Task: estimate the DFT (PBEsol) result for adsorbed B* on the (111) facet of copper (Cu) (Fm-3m, cubic) (unreconstructed stepped (332), close-packed B step with triangular microfacet, terraces of 11.7 Å, hcp-hollow B midway across the terrace, bonded to 3 terrace Cu, B spaced 7.6 Å along the step).
Answer: height above the unrelaxed terrace 1.10 Å and shortest B-Cu distance 1.90 Å